underdense amorphous InGaZnO4 of density 4.75 g/cm³, nearest metal to an H on metal at an O vacancy holding one H (charge +1) / r²SCAN ΔSCF (remark: not checked against measurements; a learned potential made the glass; some sites include a lasting rearrangement of the glass) / 1-sigma scatter of the Ga 2p core-electron binding energy shift (ΔCEBE) across 12 sites where the atom concerned is gallium 0.29 eV / 1-sigma scatter of the In 3d core-electron binding energy shift (ΔCEBE) across 7 sites where the atom concerned is indium 0.20 eV